[r2SCAN meta-GGA] SrCrRhO4 (#62): enthalpy of formation = -2.11 eV/atom
[r²SCAN+rVV10] LiBeSb (#186): enthalpy of formation = -0.33 eV/atom